Simulation summary

- O vacancy near the interface of amorphous HfO2 on single-layer WSe2, 4.6 Å deep in the a-HfO2 layer measured from interface 1, bonded to 4 Hf: HISS (remark: one site in one model; shallow levels aren't counted; a lower structure may be missing) q (stable for all E_F in the 1L-WSe2 gap) 2 e